DFT results

- Ti3Ru3IrPt2Sn3 in Imm2, +0.75% uniaxial strain along [100]: PBEsol E_strained − E_unstrained 0.395 meV/atom, longitudinal stress in uniaxial tension (+) or compression (−) 1.121 GPa
- Ga4Al3In3P4Sb6 in Cm, P = 6 GPa: HSEsol calculated E_g 0.78 eV
- ZrMoSi in Pnma, (001) in-plane biaxial strain of +0.75%: r2SCAN density of states N(E) averaged over approximately E_F ± 0.4 eV 0.436 states/eV per atom, E_strained − E_unstrained 2.035 meV/atom, average in-plane stress (tensile positive) 2.729 GPa
- GeBiS in C2/m: r2SCAN (remark: doubtful: it includes the strain energy of another functional's geometry) E_f -0.15 eV atom⁻¹
- CsAgBr2I in I4/mmm: WC (remark: doubtful: it includes the strain energy of another functional's geometry) E_f -0.99 eV atom⁻¹
- ordered Sc0.5Ga0.5N in P-3m1: LDA electron effective mass 0.30 m0
- TaNiGa in Cmcm, -1% biaxial strain in the (010) plane: r2SCAN atomic volume 14.1 Å³/atom
- HfZrMoTiO8 in P222, uniaxial strain ε = +0.8% along [010]: sX-LDA net spin moment 0.17 μ_B/atom